* monoclinic ZrO2, pair made of N incorporated on the O sublattice and a H interstitial defect, charge -1, spin 1/2, on the O site with 3 Zr at a mean 2.09 Å, about C1 symmetry, nucleus: Zr with 7 O at 2.03 to 2.28 Å, 3.35 Å from the atom with the most spin: DD-PBE0 on HSE06 geometries (remark: hardly checked against measurements for such a metal; this charge is never the stable one; much of the isotropic part may be the PAW potential's error; the isotropic part is numerically unsure by about 3 MHz; the orbital term is left out, and may be large; the isotropic part lacks core polarization) ⁹¹Zr isotropic hyperfine coupling constant 10.6 MHz